DFT results

Crystal  Symmetry  Functional  Result
orthorhombic RbCuHgF6  Imma, orthorhombic  DFT-HSE06  theoretical VBM–CBM gap 2.87 eV
tetragonal CeOSe  P4/nmm, tetragonal  DFT-r2SCAN  5d orbital population per Ce atom (occupied states) 1.5; Ce 5d-band center vs. VBM (occupied states) -3.87 eV; 4f orbital population per Ce atom (occupied states) 1.0; Ce 4f-band center vs. VBM (occupied states) -1.96 eV; 2p orbital population per O atom (occupied states) 4.6; O 2p-band center vs. VBM (occupied states) -4.30 eV
ZrNb2Rh5  Pbam  DFT-r2SCAN  bare Drude plasma energy 3.04 eV; minimum Drude plasma frequency over polarization directions 2.67 eV; lowest bulk plasmon energy 10.53 eV; percentage of solar radiation absorbed by an opaque slab 39 %; visible transmittance T_vis at a film thickness of 10 nm 15 %; width of the hyperbolic region 0.00 eV
trigonal Mg2Pd3In  P-3m1, trigonal  DFT-r2SCAN  width of the hyperbolic region 0.00 eV; average imaginary part of the interband relative permittivity (800–2500 nm) 14
orthorhombic RbTaWO6  Imma, orthorhombic  DFT-r2SCAN  conduction-band effective mass 1.80 mₑ
cubic YRuZn4  F-43m, cubic  DFT-r2SCAN  fractional change in magnetic moment per fractional change in volume 16.2; bulk modulus 121 GPa
Li2(OH)I  Pnma  DFT-r2SCAN  single-crystal elastic constant C44 7.7 GPa; single-crystal elastic constant C55 6.3 GPa; single-crystal elastic constant C66 5.5 GPa
HfGaAl  Imma  DFT-r2SCAN  average imaginary part of the interband relative permittivity (800–2500 nm) 37
tetragonal Hf6MoPd  I4/mmm, tetragonal  DFT-r2SCAN  electronic DOS at the Fermi energy 1.12 per eV per atom
monoclinic CaPtF5  C2/c, monoclinic  DFT-r2SCAN  formation energy from the elements -2.57 eV/atom
tetragonal ZrTiRu  P4/nmm, tetragonal  DFT-r2SCAN  interband imaginary permittivity ε″ at 0.5 eV 91; interband imaginary permittivity ε″ at 0.75 eV 34; interband imaginary permittivity ε″ at 1 eV 25; interband imaginary permittivity ε″ at 1.25 eV 29; interband imaginary permittivity ε″ at 1.5 eV 27; interband imaginary permittivity ε″ at 2 eV 26
ScAg2Si2  I4/mmm  DFT-r2SCAN  intraband plasma frequency 4.15 eV; vF,rms 6.97 ×10⁵ m/s; ρλ 20.7 ×10⁻¹⁶ Ω m²; minimum unscreened plasma frequency 4.05 eV; largest principal value of ωp 4.21 eV; ρλ along the most favorable axis 19.0 ×10⁻¹⁶ Ω m²